Simulation summary

formula  symmetry  functional  result
Cu2BaS3  Immm, orthorhombic  DFT (r2SCAN)  bare Drude plasma energy 3.87 eV; unscreened plasma energy (minimum over polarisation directions) 2.06 eV; lowest plasmon energy 2.58 eV; width of the transparent region above the plasmon frequency 0.00 eV; opaque-surface solar absorptance α_sol 59 %; T_lum (film thickness 10 nm) 75 %
RhMoTiZr  P4mm, tetragonal  DFT (r2SCAN)  bare Drude plasma energy 4.55 eV; unscreened plasma energy (minimum over polarisation directions) 4.24 eV; lowest plasmon energy 11.29 eV; opaque-surface solar absorptance α_sol 37 %; T_lum (film thickness 10 nm) 17 %; hyperbolic window width 0.00 eV